Simulation summary

tetragonal (P42/nmc) Hf0.5Zr0.5O2 with Te on 3.12% of the cation sites, stress-free, one quasi-random Zr16Hf15TeO64 cell | DFT-LDA (remark: the same calculation in r2SCAN+rVV10 missed its lab check; functionals disagree widely) | mean static dielectric constant at fixed strain: 50.4 | lowest eigenvalue of the clamped static dielectric tensor: 22.7 | intermediate principal static dielectric constant at constant strain: 61.8 | highest principal static relative permittivity at constant strain: 66.7
C-doped t-Hf$_{0.5}$Zr$_{0.5}$O$_2$ (P42/nmc, 3.12% C on cation sites), fully relaxed Zr$_{16}$Hf$_{15}$CO$_{64}$ supercell, one special quasi-random structure | r2SCAN+rVV10 (remark: this method missed its lab check; the tetragonal cell is distorted, and is tetragonal only on average) | mean static dielectric constant at fixed strain: 34.3 | lowest eigenvalue of the clamped static dielectric tensor: 20.2 | intermediate principal static dielectric constant at constant strain: 37.6 | highest principal static relative permittivity at constant strain: 45.0
charge-compensated Y-doped tetragonal ZrO$_2$ (P42/nmc) with Y on 12.5% of cation sites and vacancies on 3.12% of O sites, epitaxially strained to the (001) plane of the polar phase at +2% biaxial strain, in its own lowest-energy orientation, single Zr$_{28}$Y$_4$O$_{62}$ SQS | r2SCAN+rVV10 (remark: this method missed its lab check; the tetragonal cell is distorted, and is tetragonal only on average) | mean static dielectric constant at fixed strain: 31.1 | clamped out-of-plane static dielectric constant with the c axis lying in the film plane: 34.8 | lowest eigenvalue of the clamped static dielectric tensor: 22.1 | intermediate principal static dielectric constant at constant strain: 34.7 | highest principal static relative permittivity at constant strain: 36.6
tetragonal (P42/nmc) Hf0.5Zr0.5O2 with Mg on 3.12% of the cation sites, compensating vacancies on 1.56% of the O sites and uncompensated vacancies on 3.12% of the O sites, stress-free, one quasi-random Zr16Hf15MgO61 cell | DFT (PBEsol) (remark: the same calculation in r2SCAN+rVV10 missed its lab check; the tetragonal cell is distorted, and is tetragonal only on average; the cell is held, and may deform if free) | mean static dielectric constant at fixed strain: 34.0 | lowest eigenvalue of the clamped static dielectric tensor: 22.0 | intermediate principal static dielectric constant at constant strain: 39.0 | highest principal static relative permittivity at constant strain: 41.1
TiO$_2$ in the rutile structure with Mg on 1 of the Ti sites and 1 O site left vacant in 8 formula units, monodomain (001) epilayer, -2% biaxial strain, most stable arrangement identified, sp. gr. Cm, ideal rutile crystal axes a ≤ b, constant-strain conditions at 0 K | DFT (PBEsol) (remark: the same calculation in r2SCAN+rVV10 missed its lab check; the cell is polar, so this may be a frozen ferroelectric's response; undoped rutile TiO2 comes out much too soft) | mean static relative permittivity: 94.7 | total (electronic + ionic) out-of-plane dielectric constant: 106 | ε$_s$ along a: 89.2 | static permittivity in the b direction: 89.2 | total (ionic + electronic) dielectric constant in the c direction: 106
Lu-doped m-Hf$_{0.5}$Zr$_{0.5}$O$_2$ (P21/c), 6.25 cat% Lu, with 1.56% compensating O vacancies, epitaxially strained to the (001) plane of the polar phase at +2% biaxial strain, in its own lowest-energy orientation, single Hf$_{15}$Zr$_{15}$Lu$_2$O$_{63}$ SQS | DFT (PBEsol) (remark: not checked against measurements) | mean static dielectric constant at fixed strain: 19.0 | strain-clamped static permittivity along the film normal, with both the long axis and the twofold axis in the plane of the film: 21.4 | mean electronic dielectric constant: 5.04 | lowest eigenvalue of the clamped static dielectric tensor: 16.3 | intermediate principal static dielectric constant at constant strain: 19.5 | highest principal static relative permittivity at constant strain: 21.4
rutile TiO2, (101) film strained 50% of the way to the lattice of WO2, space group P1, the ideal rutile cell's axes, single domain at 0 K and fixed strain | DFT (PBEsol) (remark: the same calculation in r2SCAN+rVV10 missed its lab check; undoped rutile TiO2 comes out much too soft) | mean static relative permittivity: 223 | total (electronic + ionic) out-of-plane dielectric constant: 246 | ε$_s$ along a: 134 | static permittivity in the b direction: 152 | total (ionic + electronic) dielectric constant in the c direction: 383
B1 MgO, (001) film clamped to the lattice of NbN, space group I4/mmm, pseudocubic axes a ≤ b, single domain at 0 K and fixed strain | r2SCAN+rVV10 with PBEsol's Born charges and ε∞ (remark: not checked against measurements; r2SCAN+rVV10 misses the rise in permittivity seen in real (Be,Mg)O films) | mean static relative permittivity: 16.0 | total (electronic + ionic) out-of-plane dielectric constant: 6.75 | ε$_s$ along a: 20.6 | static permittivity in the b direction: 20.6 | total (ionic + electronic) dielectric constant in the c direction: 6.75
rutile phase of TiO$_2$, (110) film strained 50% of the way to the lattice of SnO2, space group Ima2, the ideal rutile cell's axes a ≤ b, single domain at 0 K and fixed strain | r2SCAN+rVV10 with PBEsol's Born charges and ε∞ (remark: this method missed its lab check; the cell is polar, so this may be a frozen ferroelectric's response; undoped rutile TiO2 comes out much too soft) | mean static relative permittivity: 303 | total (electronic + ionic) out-of-plane dielectric constant: 99.5 | ε$_s$ along a: 140 | static permittivity in the b direction: 140 | total (ionic + electronic) dielectric constant in the c direction: 630
perovskite (SrHfO$_3$)_8 cell with Mg occupying 1 and Nb occupying 2 of the Hf positions, lowest arrangement found, stress-free, space group P-1, pseudocubic axes a ≤ b ≤ c, single domain at 0 K and fixed strain | r2SCAN+rVV10 with PBEsol's Born charges and ε∞ (remark: this method missed its lab check) | mean static relative permittivity: 35.2 | ε$_s$ along a: 37.3 | static permittivity in the b direction: 34.9 | total (ionic + electronic) dielectric constant in the c direction: 33.2
Hf$_{0.5}$Zr$_{0.5}$O$_2$ (polar orthorhombic, Pca2_1) co-doped with La on 6.25% and Ga on 6.25% of cation sites, with charge-compensating vacancies on 3.12% of the O sublattice, fully relaxed Hf$_{14}$Zr$_{14}$La$_2$Ga$_2$O$_{62}$ supercell, one special quasi-random structure | DFT-LDA | mean static dielectric constant at fixed strain: 23.2 | ε$_a$ at fixed strain (static, long axis): 21.2 | static dielectric tensor component ε$_{22}$ at constant strain: 23.3 | static dielectric tensor component ε$_{33}$ at fixed strain, with 3 along the polar axis c: 25.0
polar orthorhombic ZrO$_2$ (space group 29) with cation-site Al at 6.25% and compensating O vacancies on 1.56% of the O sublattice, fully relaxed Zr$_{30}$Al$_2$O$_{63}$ supercell, one special quasi-random structure | HSE06 hybrid DFT | mean static dielectric constant at fixed strain: 28.1 | ε$_a$ at fixed strain (static, long axis): 20.6 | static dielectric tensor component ε$_{22}$ at constant strain: 28.2 | static dielectric tensor component ε$_{33}$ at fixed strain, with 3 along the polar axis c: 35.6
Mg-doped m-ZrO$_2$ (P21/c), 3.12 cat% Mg, with 1.56% compensating O vacancies, epitaxially strained to the (001) plane of the polar phase at 0% biaxial strain, in its own lowest-energy orientation, single Zr$_{31}$MgO$_{63}$ SQS | DFT (PBEsol) (remark: not checked against measurements) | mean static dielectric constant at fixed strain: 20.1 | static ε^S$_{33}$ in the film frame, long axis along the normal and twofold axis in the plane: 16.9 | mean electronic dielectric constant: 5.24 | lowest eigenvalue of the clamped static dielectric tensor: 16.7 | intermediate principal static dielectric constant at constant strain: 21.6 | highest principal static relative permittivity at constant strain: 22.1
monoclinic HfO$_2$ (P21/c) alloyed with C at 6.25% of the metal sites, fully relaxed Hf$_{30}$C$_2$O$_{64}$ supercell, one special quasi-random structure | r2SCAN+rVV10 | mean static dielectric constant at fixed strain: 16.2 | lowest eigenvalue of the clamped static dielectric tensor: 14.2 | intermediate principal static dielectric constant at constant strain: 16.8 | highest principal static relative permittivity at constant strain: 17.5
tetragonal ZrO$_2$ in P42/nmc with La at 6.25% of the cation sites, compensating O vacancies at 1.56% and non-compensating O vacancies at 3.12% of the O sites, fully relaxed Zr$_{30}$La$_2$O$_{61}$ supercell, one special quasi-random structure | DFT (PBEsol) (remark: the same calculation in r2SCAN+rVV10 missed its lab check) | mean static dielectric constant at fixed strain: 50.1 | lowest eigenvalue of the clamped static dielectric tensor: 23.0 | intermediate principal static dielectric constant at constant strain: 50.7 | highest principal static relative permittivity at constant strain: 76.6
ZrO$_2$ (polar orthorhombic, Pca2_1) co-doped with Gd on 12.5% and Si on 6.25% of cation sites, with charge-compensating vacancies on 3.12% of the O sublattice, fully relaxed Zr$_{26}$Gd$_4$Si$_2$O$_{62}$ supercell, one special quasi-random structure | r2SCAN meta-GGA (remark: the polar phase is strongly distorted) | mean static dielectric constant at fixed strain: 30.8 | ε$_a$ at fixed strain (static, long axis): 23.3 | static dielectric tensor component ε$_{22}$ at constant strain: 28.7 | static dielectric tensor component ε$_{33}$ at fixed strain, with 3 along the polar axis c: 40.5
perovskite cell of 8 SrTiO$_3$ units with 4 of its titanium atoms replaced by hafnium, one quasi-random cell, stress-free, space group Cc, pseudocubic axes a ≤ b ≤ c, single domain at 0 K and fixed strain | r2SCAN+rVV10 with PBEsol's Born charges and ε∞ (remark: this method missed its lab check; a very soft mode makes the permittivity uncertain along one axis; the cell is polar, so this may be a frozen ferroelectric's response; omits the quantum motion that keeps real SrTiO3 non-polar) | mean static relative permittivity: 60.1 | ε$_s$ along a: 77.8 | static permittivity in the b direction: 51.3 | total (ionic + electronic) dielectric constant in the c direction: 51.3
HfO$_2$:(Lu,Ta) in the polar Pca2₁ phase, on 6.25% and 6.25% of cation sites respectively, fully relaxed Hf$_{28}$Lu$_2$Ta$_2$O$_{64}$ supercell, one special quasi-random structure | r2SCAN+rVV10 | mean static dielectric constant at fixed strain: 21.4 | ε$_a$ at fixed strain (static, long axis): 19.1 | static dielectric tensor component ε$_{22}$ at constant strain: 23.4 | static dielectric tensor component ε$_{33}$ at fixed strain, with 3 along the polar axis c: 21.6
TiO$_2$ in the rutile structure with Ca on 1 of the Ti sites and 1 O site left vacant in 8 formula units, lowest-energy ordering found, stress-free Cm structure, ideal rutile setting with a ≤ b, clamped single-domain response at 0 K | r2SCAN+rVV10 with PBEsol's Born charges and ε∞ (remark: this method missed its lab check; undoped rutile TiO2 comes out much too soft) | mean static relative permittivity: 32.3 | ε$_s$ along a: 32.0 | static permittivity in the b direction: 32.0 | total (ionic + electronic) dielectric constant in the c direction: 33.1
charge-compensated Pb-doped tetragonal HfO$_2$ (P42/nmc) with Pb on 3.12% of cation sites and vacancies on 1.56% of O sites, fully relaxed Hf$_{31}$PbO$_{63}$ supercell, one special quasi-random structure | r2SCAN meta-GGA (remark: the same calculation in r2SCAN+rVV10 missed its lab check; the tetragonal cell is distorted, and is tetragonal only on average) | mean static dielectric constant at fixed strain: 30.1 | lowest eigenvalue of the clamped static dielectric tensor: 22.8 | intermediate principal static dielectric constant at constant strain: 33.6 | highest principal static relative permittivity at constant strain: 33.8
monoclinic Hf$_{0.5}$Zr$_{0.5}$O$_2$ (P21/c) alloyed with Ti at 6.25% of the metal sites, epitaxially strained to the (111) plane of the polar phase at -2% biaxial strain, in its own lowest-energy orientation, single Hf$_{15}$Zr$_{15}$Ti$_2$O$_{64}$ SQS | r2SCAN+rVV10 (remark: not checked against measurements; the monoclinic phase is strongly distorted) | mean static dielectric constant at fixed strain: 22.4 | ε$_{zz}$(0) at fixed strain, z along the film normal, long axis ≈55° and twofold axis ≈55° from z, z within its acute angle: 20.7 | mean electronic dielectric constant: 4.81 | lowest eigenvalue of the clamped static dielectric tensor: 16.2 | intermediate principal static dielectric constant at constant strain: 22.0 | highest principal static relative permittivity at constant strain: 28.9
Gd-doped m-HfO$_2$ (P21/c), 6.25 cat% Gd, with 1.56% compensating O vacancies, epitaxially strained to the (001) plane of the polar phase at 0% biaxial strain, in its own lowest-energy orientation, single Hf$_{30}$Gd$_2$O$_{63}$ SQS | DFT (PBEsol) (remark: not checked against measurements) | mean static dielectric constant at fixed strain: 18.0 | static ε^S$_{33}$ in the film frame, long axis along the normal and twofold axis in the plane: 15.4 | mean electronic dielectric constant: 4.91 | lowest eigenvalue of the clamped static dielectric tensor: 15.1 | intermediate principal static dielectric constant at constant strain: 19.1 | highest principal static relative permittivity at constant strain: 19.7
polar orthorhombic (Pca21) ZrO2 with Ba on 6.25% of the cation sites and W on 6.25% of the cation sites, stress-free, one quasi-random Zr28Ba2W2O64 cell | r2SCAN meta-GGA (remark: the polar phase is strongly distorted; linear only in small fields; functionals disagree widely) | mean static dielectric constant at fixed strain: 55.2 | ε$_a$ at fixed strain (static, long axis): 25.6 | static dielectric tensor component ε$_{22}$ at constant strain: 45.2 | static dielectric tensor component ε$_{33}$ at fixed strain, with 3 along the polar axis c: 94.9
perovskite modification of CaTiO$_3$, (001) film at -1% biaxial strain, space group Pm, pseudocubic axes a ≤ b, single domain at 0 K and fixed strain | r2SCAN+rVV10 with PBEsol's Born charges and ε∞ (remark: this method missed its lab check; functionals disagree over twofold along one direction; functionals disagree on whether it's polar; the cell is polar, so this may be a frozen ferroelectric's response; r2SCAN+rVV10 overestimates undoped CaTiO3's permittivity) | mean static relative permittivity: 175 | total (electronic + ionic) out-of-plane dielectric constant: 276 | ε$_s$ along a: 123 | static permittivity in the b direction: 124 | total (ionic + electronic) dielectric constant in the c direction: 276
monoclinic P21/c phase of ZrO$_2$ with 6.25% of its cations replaced by Y, one adjacent cation plane after another along the c axis of the polar phase, and 1.56% of its O atoms removed for charge neutrality, no external stress, supercell composition Zr$_{30}$Y$_2$O$_{63}$ | r2SCAN meta-GGA | mean static dielectric constant at fixed strain: 19.7 | mean electronic dielectric constant: 4.76 | lowest eigenvalue of the clamped static dielectric tensor: 16.7 | intermediate principal static dielectric constant at constant strain: 20.4 | highest principal static relative permittivity at constant strain: 22.1
Sn-doped t-HfO$_2$ (P42/nmc, 6.25% Sn on cation sites), epitaxially strained to the (111) plane of the polar phase at -2% biaxial strain, in its own lowest-energy orientation, single Hf$_{30}$Sn$_2$O$_{64}$ SQS | r2SCAN+rVV10 (remark: this method missed its lab check; the tetragonal cell is distorted, and is tetragonal only on average) | mean static dielectric constant at fixed strain: 22.2 | strain-clamped static relative permittivity normal to the film, c axis at about 55° to the normal: 17.1 | lowest eigenvalue of the clamped static dielectric tensor: 15.8 | intermediate principal static dielectric constant at constant strain: 20.4 | highest principal static relative permittivity at constant strain: 30.4
Y:HfO$_2$, monoclinic P21/c, with Y on 6.25% of cation sites, compensating V_O on 1.56% and uncompensated V_O on 3.12% of O sites, fully relaxed Hf$_{30}$Y$_2$O$_{61}$ supercell, one special quasi-random structure | HSE06 hybrid DFT (remark: not checked against measurements) | mean static dielectric constant at fixed strain: 17.1 | mean electronic dielectric constant: 4.55 | lowest eigenvalue of the clamped static dielectric tensor: 14.7 | intermediate principal static dielectric constant at constant strain: 17.6 | highest principal static relative permittivity at constant strain: 19.0
monoclinic HfO$_2$ (P21/c) alloyed with Te at 6.25% of the metal sites, fully relaxed Hf$_{30}$Te$_2$O$_{64}$ supercell, one special quasi-random structure | HSE06 hybrid DFT | mean static dielectric constant at fixed strain: 17.8 | lowest eigenvalue of the clamped static dielectric tensor: 15.5 | intermediate principal static dielectric constant at constant strain: 18.6 | highest principal static relative permittivity at constant strain: 19.4
perovskite modification of CaHfO$_3$, film orientation: (001), biaxial strain: +3%, space group: P21/m, axes: pseudocubic with a ≤ b, single domain, fixed strain, 0 K | r2SCAN+rVV10 with PBEsol's Born charges and ε∞ (remark: not checked against measurements) | mean static relative permittivity: 50.2 | total (electronic + ionic) out-of-plane dielectric constant: 21.5 | ε$_s$ along a: 41.4 | static permittivity in the b direction: 87.9 | total (ionic + electronic) dielectric constant in the c direction: 21.5
Ruddlesden-Popper phase Sr$_2$TiO$_4$ with 2 Ba substituted for Sr in a cell of 4 formula units, lowest arrangement found, stress-free, space group Pmma, the ideal Ruddlesden-Popper cell's axes a ≤ b, single domain at 0 K and fixed strain | DFT-LDA (remark: the same calculation in r2SCAN+rVV10 missed its lab check) | mean static relative permittivity: 69.4 | ε$_s$ along a: 94.2 | static permittivity in the b direction: 94.2 | total (ionic + electronic) dielectric constant in the c direction: 19.8
periodic (101) heterostructure of rutile-structured TiO$_2$ and SiO$_2$, 1 and 1 cation planes in turn, stress-free, space group P21, the ideal rutile cell's axes, single domain at 0 K and fixed strain | DFT-LDA (remark: the same calculation in r2SCAN+rVV10 missed its lab check; the cell is polar, so this may be a frozen ferroelectric's response; undoped rutile TiO2 comes out much too soft) | mean static relative permittivity: 52.2 | out-of-plane static dielectric constant: 34.2 | ε$_s$ along a: 64.5 | static permittivity in the b direction: 62.9 | total (ionic + electronic) dielectric constant in the c direction: 29.2
Ge-doped t-ZrO$_2$ (P42/nmc, 25% Ge on cation sites), fully relaxed Zr$_{24}$Ge$_8$O$_{64}$ supercell, one special quasi-random structure | r2SCAN+rVV10 (remark: this method missed its lab check; the tetragonal cell is distorted, and is tetragonal only on average) | mean static dielectric constant at fixed strain: 30.2 | lowest eigenvalue of the clamped static dielectric tensor: 18.0 | intermediate principal static dielectric constant at constant strain: 34.2 | highest principal static relative permittivity at constant strain: 38.4